HSE06 predicts that a boron–lithium defect pair (B_Al–Li_Al) in wurtzite aluminium nitride (charge 0, spin 1, about C1 symmetry, nucleus: N with 1 B at 1.61 Å, 2 Al at 1.96 to 1.98 Å and 1 Li at 2.33 Å, with the most spin) has a smallest-magnitude principal value of the ¹⁴N hyperfine tensor of -4.86 MHz, an intermediate-magnitude principal value of the ¹⁴N hyperfine tensor of -5.25 MHz, a ¹⁴N HFC tensor principal value of greatest magnitude of 49.3 MHz and a core contribution to A_iso(¹⁴N) of -18.1 MHz.